Simulation summary

At the DFT (PBEsol) level, ScSbTe3 (Pnma) (remark: doubtful) shows a CBM effective mass of 1.12 m0.